Simulation summary

| compound | case | functional | remark | height above the adsorbate-free surface's top heavy atom [Å] |
|---|---|---|---|---|
| dried non-crystalline SiO2 with strained, surface-exposed Si and free OH at an areal density of 1.4 nm⁻² | O atom (bonded to C and Si, and to Si of the surface; O-C 1.43 Å, O-Si 1.85 Å, O-surface Si 1.87 Å) of intact adsorbed Si(nPr)(OMe)3, coverage 0.69 per nm² | r2SCAN+rVV10 | one small patch, and a learned potential made the glass; the surface is metastable, as it has a lower form | 0.8 |